Simulation summary

compound & symmetry & method & remark & result \\
\hline
K2Sr2AsP & P-4m2 & TASK & doubtful & orientationally averaged effective hole mass (harmonic average) 1.726 m_0 \\
Mg1 N1 S1 Y1 & P4/mmm & LAK & - & orientationally averaged effective hole mass (harmonic average) 0.413 m_0 \\
ordered Ba$_{0.8}$Sr$_{0.2}$Te & R-3m & r2SCAN meta-GGA & - & orientationally averaged effective hole mass (harmonic average) 0.425 m_0 \\
InGeSbI6 & P312 & r2SCAN meta-GGA & - & orientationally averaged effective hole mass (harmonic average) 0.292 m_0 \\
Li3YAs2 & P-3m1 & r2SCAN meta-GGA & - & orientationally averaged effective hole mass (harmonic average) 0.287 m_0; Hill shear modulus 49.72 GPa; Hill-averaged Young's modulus 116.2 GPa; elastic constant C$_{11}$ 133.1 GPa; elastic constant C$_{12}$ 25.41 GPa \\
PdPtS4Cl4 & P-1 & HSE06+D3(BJ) & doubtful & orientationally averaged effective hole mass (harmonic average) 0.205 m_0 \\
H1 I1 O1 Zr1 & R-3m & r2SCAN+rVV10 & - & orientationally averaged effective hole mass (harmonic average) 0.536 m_0 \\
ordered K$_{0.2}$Na$_{0.8}$I & R-3m & DFT-LDA & - & orientationally averaged effective hole mass (harmonic average) 0.769 m_0 \\
N3 W1 Y1 & Pm & GLLB-SC & - & orientationally averaged effective hole mass (harmonic average) 0.608 m_0 \\
Al2 O7 Si2 & C2/m & GGA-PBEsol & - & orientationally averaged effective hole mass (harmonic average) 1.970 m_0; Hill shear modulus 79.70 GPa; Hill-averaged Young's modulus 211.0 GPa; highest Gamma-point phonon wavenumber of the calculated cell 1216 1/cm; Poisson's ratio (Voigt–Reuss–Hill average) 0.324; polycrystalline longitudinal sound velocity 9.449 km/s \\
Ge2 Mg1 S2 Se1 & Immm & GGA-PBEsol & - & orientationally averaged effective hole mass (harmonic average) 0.136 m_0 \\
Ga6 N8 Sn1 Zn1 & P-42m & r2SCAN meta-GGA & doubtful & orientationally averaged effective hole mass (harmonic average) 0.361 m_0 \\